First-principles data

low-density amorphous InGaZnO<sub>4</sub> (4.75 g/cm³), In atom (bonded to 4 O at 2.06 to 2.12 Å), quenched sample no. 8, free of defects by HSE06 on r2SCAN geometries (remark: such values missed their lab check, which had only other elements; a learned potential made the glass) => quadrupole coupling C_Q of ¹¹⁵In -221 MHz